Calculated properties

According to B2GP-PLYP-D3(BJ)//ωB97X-D3(BJ), gaseous Ni(CO)3(NH3) (name: amminetricarbonylnickel) (remark: not checked against measurements; the double hybrid and the other functionals disagree; an electronic state is unsure) has a VIE of 9.52 eV.
According to B2GP-PLYP-D3(BJ)//ωB97X-D3(BJ), gaseous WCl5(OiPr) (name: pentachloro(isopropoxo)tungsten) (remark: not checked against measurements) has a VIE of 10.41 eV, a vertical electron affinity (VEA) of 3.23 eV, an electron affinity E(optimized neutral) − E(optimized anion) of 3.50 eV and an E(neutral) − E(anion) at the anion's equilibrium geometry of 3.61 eV.